Sc₃Al₅O₁₂ [Ia3̄d]; Boltzmann equation in r2SCAN; share of the lattice thermal conductivity that is tunnelling between modes at 300 K by the Boltzmann equation in r2SCAN 32.08 %; ratio of the best direction's lattice thermal conductivity to the worst's at 300 K by the Boltzmann equation in r2SCAN 1.00; lattice thermal conductivity in its worst direction at 300 K by the Boltzmann equation in r2SCAN 5.16 W/(m K); mean width of the phonons, as a share of their frequency, at 300 K by the Boltzmann equation in r2SCAN 2.57 %; mean lattice thermal conductivity at 300 K by the Boltzmann equation in r2SCAN 5.16 W/(m K)
Y₃AlS₆ [Pnnm]; Boltzmann equation in r2SCAN; share of the lattice thermal conductivity that is tunnelling between modes at 300 K by the Boltzmann equation in r2SCAN 44.38 %; ratio of the best direction's lattice thermal conductivity to the worst's at 300 K by the Boltzmann equation in r2SCAN 2.50; lattice thermal conductivity in r2SCAN at 300 K in the worst direction 0.69 W/(m K); mean width of the phonons, as a share of their frequency, at 300 K by the Boltzmann equation in r2SCAN 7.81 %; mean lattice thermal conductivity at 300 K by the Boltzmann equation in r2SCAN 1.05 W/(m K)